Sn<sub>2</sub>Ge<sub>2</sub>Hf<sub>3</sub>SiO<sub>16</sub> (Pmm2, no. 25)
functional: GGA-PBEsol
electron effective mass m*: 0.32 m₀

Ga5PAs4 (Cm), Ge substituting for As (site 1 of 2), 1 in 12
functional: WC
remark: doubtful: it includes the strain energy of another functional's geometry
energy of substitution: 1.09 eV

Hf4NbC5 (I4/mmm), O substituting for C (next to 5 Hf and 1 Nb), 10% O
functional: GGA-PBEsol
DOS within ~0.4 eV of E<sub>F</sub>: 0.224 states/eV per atom

TaNb3C4 (Pmm2)
functional: r²SCAN
DOS within ~0.4 eV of E<sub>F</sub>: 0.223 states/eV per atom

GaAlSc<sub>2</sub>N<sub>4</sub> (Cm, no. 8)
functional: PET-MAD-S 1.6 (machine-learned potential)
heat of formation: -1.46 eV/atom

Si<sub>3</sub>CGe<sub>2</sub> (I-4m2, no. 119)
functional: GGA-PBE
DOS within ~0.4 eV of E<sub>F</sub>: 0.065 states/eV per atom

HfSiC2 (R3m), (11-20) surface, 6.6 Å film
functional: PET-MAD-S 1.6 (machine-learned potential)
surface energy per unit area: 1.68 J m⁻²

ScBiSb<sub>2</sub>Se<sub>2</sub>Te<sub>4</sub> (Pm, no. 6)
functional: GGA-PBE
ΔE<sub>mix</sub> vs. P1 BiSb<sub>3</sub>Se<sub>2</sub>Te<sub>4</sub> and P1 BiSc<sub>3</sub>Se<sub>2</sub>Te<sub>4</sub>: -15.41 meV atom⁻¹